According to Boltzmann equation in r2SCAN+rVV10, TlMn3AuTe4 (space group Ima2) (temperature: 300) has an average frequency-normalised phonon linewidth at room temperature (Boltzmann transport, r2SCAN) of 12.94 %.
According to Boltzmann equation in r2SCAN, CaCuPt2O6 (space group Cmmm) (temperature: 300) has an average frequency-normalised phonon linewidth at room temperature (Boltzmann transport, r2SCAN) of 0.70 % and a ratio of coherence conductivity κc to total lattice thermal conductivity κL at room temperature (BTE with the r2SCAN functional) of 1.00 %.
According to Boltzmann equation in r2SCAN+rVV10, Tl2PdAs4Se8 (space group Cm) (temperature: 300) has an average frequency-normalised phonon linewidth at room temperature (Boltzmann transport, r2SCAN) of 8.93 %.
According to Boltzmann equation in r2SCAN, AgZnAuSiTe4 (space group I-4) (temperature: 300) has an average frequency-normalised phonon linewidth at room temperature (Boltzmann transport, r2SCAN) of 8.25 %.